| Crystal | Space group | Case | Theory | P-wave modulus (AMSET input) [GPa] |
|---|---|---|---|---|
| LuCsO2 | #11 | temperature: 300, carriers: holes, doping: 19 | strained cells' stresses (r2SCAN+rVV10) | 88 |